DFT (r2SCAN) run on rhombohedral AlPd6Ba2P (#166) finished: density of states at the Fermi energy = 0.10 per eV per atom
DFT (r2SCAN) run on monoclinic Ti4PSe5 (#12) finished: density of states at the Fermi energy = 0.46 per eV per atom
DFT (r2SCAN) run on Li5Sr2Ag5 (Pmmm) finished: density of states at the Fermi energy = 0.37 per eV per atom
DFT (r2SCAN) run on Cr3Ni12In (P4/mmm) finished: density of states at the Fermi energy = 0.98 per eV per atom
DFT (r2SCAN) run on monoclinic NiY3Si3 (#12) finished: density of states at the Fermi energy = 0.58 per eV per atom
DFT (r2SCAN) run on CaMg3Au (P21/m) finished: density of states at the Fermi energy = 0.52 per eV per atom
DFT (r2SCAN) run on orthorhombic InAgBa (#62) finished: density of states at the Fermi energy = 0.31 per eV per atom
DFT (r2SCAN) run on hexagonal Ga2Co3Sr (#191) finished: density of states at the Fermi energy = 0.61 per eV per atom